With DFT (r2SCAN), we obtain for a neutral Se monovacancy (site 4 of 4) in a sheet of TiHf3Se8 (36-atom host supercell) a computed widest gap near the Fermi level of 1.032 eV and a computed gap between filled and empty levels of 0.000 eV.

With DFT (PBEsol), we obtain for Ru2SrO6 [P-31m, #162] an extinction coefficient at 589 nm of 0.166, a refractive index at 193 nm of 2.371 and an extinction coefficient at 193 nm of 1.357.

With DFT (r2SCAN), we obtain for Bi substituting for Te (next to 3 Cd and 1 Mg) in Mg2Cd2STe3 [P1] (1 in 12) a computed widest gap near the Fermi level of 0.705 eV and a computed gap between filled and empty levels of 0.387 eV.

With SG4, we obtain for a neutral Pd-on-Ga antisite defect (4-fold site) in Ga4Pd2PtBa [R-3m, #166] (32-atom host supercell) a density of states within about 0.4 eV of the Fermi level of 0.397 states/eV per atom.

With DFT (r2SCAN), we obtain for AlAuTi(11-20) [P6_3/mmc, #194] (6.6 Å thick layer) a work function of 4.73 eV.

With hybrid DFT (HSE06), we obtain for La at the Y position in Pd3YMg2 [P4/mmm, #123] (1/4 substitution) a density of states within about 0.4 eV of the Fermi level of 0.373 states/eV per atom.

With r2SCAN+SOC, we obtain for Ni7RhYMg3 [Cm, #8] a density of states within about 0.4 eV of the Fermi level of 0.892 states/eV per atom.

Calculations on Na substituting for Sr (site 2 of 2) in Sr2CuSi [R3m] (1 in 26) with DFT (r2SCAN) yield a lattice constant a of 4.207 Å, a lattice constant c of 24.59 Å, a mean distance from the doped site to its 6 nearest neighbours of 3.113 Å and a change in volume per atom of -0.604 %.

With DFT (PBEsol), we obtain for SrBa3O8 [Immm, #71] a hole mass (harmonic mean over directions) of 2.685 m_e and a highest zone-centre vibration of the computed cell of 922.2 cm⁻¹.

With PET-MAD-S 1.6 (machine-learned potential), we obtain for Sc2SbTe [R-3m, #166] a shear modulus (Hill average) of 34.48 GPa, a Young's modulus (Hill average) of 87.11 GPa, an elastic constant C11 of 107.0 GPa, an elastic constant C12 of 34.25 GPa, an elastic constant C13 of 44.35 GPa and an elastic constant C33 of 92.30 GPa.

With DFT-LDA, we obtain for ZrSe2Cl2 [C2/m, #12] (remark: doubtful) a hole mass (harmonic mean over directions) of 1.416 m_e.

Calculations on Mg2CaS3(10-10) [P-3m1, #164] (9.8 Å thick layer) with DFT-LDA yield an ionization energy of 4.55 eV.

Calculations on tetragonal zircon VBiO4 [I4_1/amd, #141] with OFR2 yield a computed widest gap near the Fermi level of 2.801 eV and a computed gap between filled and empty levels of 2.801 eV.

Calculations on Hf at the Ir position in CoSb2-type IrN2 (1/16 substitution) with optB88-vdW (remark: doubtful: it includes the strain energy of another functional's geometry) yield a substitution energy of -3.08 eV.

Calculations on CoRuSc6(1 0 0) [I4/mmm, #139] (8.9 Å thick layer) with hybrid DFT (HSE06) yield a computed band gap of 0.00 eV.

With OFR2, we obtain for In2ZnZr3(1 1 0) [P4/mmm, #123] (8.7 Å thick layer) a density of states within about 0.2 eV of the Fermi level of 1.014 states/eV per atom.

With DFT (r2SCAN), we obtain for GaZnMg6 [C2/m, #12] a density of states within about 0.4 eV of the Fermi level of 0.361 states/eV per atom.

Calculations on Yb at the Ca position (site 1 of 2) in GaInCa2N2 [P4mm, #99] (1/8 substitution) with DFT (PBEsol) (remark: doubtful: a missing or small moment may come from starting with too little spin, or none) yield a substitution energy of -0.67 eV.

Calculations on N at the O position (site 3 of 3) in Ti3WO8 [C2, #5] (1/24 substitution) with DFT (r2SCAN) yield a lattice constant a of 5.427 Å, a lattice constant b of 9.600 Å, a lattice constant c of 5.432 Å, a mean distance from the doped site to its 3 nearest neighbours of 1.891 Å and a change in volume per atom of -0.023 %.

Calculations on a neutral C monovacancy (site 1 of 4) in Ti6Hf2C5 [Cm, #8] (26-atom host supercell) with DFT (PBEsol) yield a density of states within about 0.4 eV of the Fermi level of 0.619 states/eV per atom.

Calculations on NiZr2Ge2(0 0 1) [C2/m, #12] (8.5 Å thick layer) with DFT (r2SCAN) yield a surface energy of 1.79 J/m2.

Calculations on a neutral Mg vacancy in MgTiPd [P4/nmm] (54-atom cell, from the pure elements) with DFT (r2SCAN) (remark: doubtful) yield a formation energy of 1.56 eV.

Calculations on neutral F at an interstitial site in SnGe2Si9 [Cm, #8] (36-site supercell, all Δμ = 0 relative to the elemental phases) with r2SCAN+SOC (remark: doubtful: it includes the strain energy of another functional's geometry) yield a formation energy of -1.72 eV.

With r2SCAN+rVV10, we obtain for Sn2CaK2S4(0 1 0) [C2/m, #12] (6.0 Å thick layer) a surface energy of 0.48 J/m2.

Calculations on Sb at the Se position (site 2 of 3) in Zn6S2Se3Te [Cm, #8] (1/9 substitution) with DFT (r2SCAN) yield a substitution energy of 2.71 eV.

With HSE12s, we obtain for the (110) surface of TiIrPdCu [F-43m] (8.5 Å film) (remark: doubtful: the cells may differ in a second way, such as a distortion that only some of them made, so their differences needn't come from the stated change) a work function of 4.43 eV.

With hybrid DFT (HSE06), we obtain for Sn2AgRh2(1 0 1) [P4/mbm, #127] (11.4 Å thick layer) a computed band gap of 0.00 eV.

With MS1, we obtain for Al6In5CdN12 [Amm2, #38] (small pair separation) (remark: doubtful: it includes the strain energy of another functional's geometry) an interaction energy of the pair (negative for attraction) of 0.064 eV.

With PBEsol+DMFT, we obtain for the (101) surface of MnCo5 [P4/mmm] (4.7 Å film) a computed band gap of 0.00 eV.

Calculations on Ni4ScMg3(1 1 0) [P4/mmm, #123] (4.4 Å thick layer) with DFT (r2SCAN) yield a density of states within about 0.2 eV of the Fermi level of 0.727 states/eV per atom.

With PET-OMat-S (machine-learned potential), we obtain for Ga6Ca2SiGe [Amm2, #38] a highest zone-centre vibration of the computed cell of 335.4 cm⁻¹.

Calculations on CuNi4Pt5 [P4/mmm, #123] with EAM (force field) yield a volume of 12.6 Å³/atom.